Computed values

1. F/NH-terminated amorphous Si<sub>3</sub>N<sub>4</sub> (4.3 F nm⁻², 4.3 NH nm⁻²), reaction F* + Hf(NMe2)4 → NMe2* + HfF(NMe2)3 (Hf(NMe2)4 = tetrakis(dimethylamido)hafnium), A = 1.16 nm² per cell: r2SCAN+rVV10 (remark: its edge-sharing tetrahedra may be unusually reactive; one patch of a glass that a learned potential made; the slab has a lower form) length of the new N-Si bond in the product 1.70 Å
2. 4H-polytype SiC, (000-1) surface with bilayer steps, remaining dangling bonds terminated by H, reaction N2(g) → N2* (addition to dangling bonds; one N atom bonds to each site) at an atom of a step's edge and a top atom bonded to it (bare Si and bare C), A = 2.62 nm² per surface cell: r2SCAN+rVV10 length of the new N-Si bond in the product 1.90 Å, length of the new N-C bond in the product 1.53 Å
3. SiO<sub>2</sub>(101) (α-cristobalite, OCH<sub>3</sub> coverage 4.9 nm⁻²), reaction OMe* + aniline → NHPh* + MeOH, A = 1.63 nm² per cell: r2SCAN+rVV10 length of the new N-Si bond in the product 1.71 Å
4. Si(100)-(2×1), with one H on each dimer atom, reaction Mo(MeCp)(CO)2(NO) → MoC8H7NO3* (in which the surface's Si-Si bond parts; Mo(MeCp)(CO)2(NO) = dicarbonyl(methylcyclopentadienyl)(nitrosyl)molybdenum), 1.18 nm² cell: r2SCAN+rVV10 (remark: other bonds change too) length of the new N-Si bond in the product (shorter of two) 1.81 Å, length of the new N-Si bond in the product (longer of two) 1.82 Å